WCu3 [I4/mmm] / EAM (force field) / volume 13.3 Å³/atom
GeC [P3m1] / PBEsol / density of states within about 0.2 eV of the Fermi level 0.191 states/eV per atom
Ir2AlIn intermetallic [P-3m1] / r2SCAN (remark: doubtful) / lattice constant c 10.95 Å
SnClF3 [Cmcm], at 3 GPa / LDA / hole mass (harmonic mean over directions) 2.704 m_e
lutetium bismuth oxide (LuBiO2) [R-3m] / PBEsol / energy of formation -2.45 eV/atom
V4GaGeC2 [P-6m2] / TM / density of states within about 0.2 eV of the Fermi level 0.515 states/eV per atom
BaHgIn intermetallic [C2/m] / PET-OMat-S (machine-learned potential) / volume 33.1 Å³/atom
rubidium hafnium sulfide (Rb4HfS4) [I-42m], at 2 GPa / PET-OMat-S (machine-learned potential) / volume 37.3 Å³/atom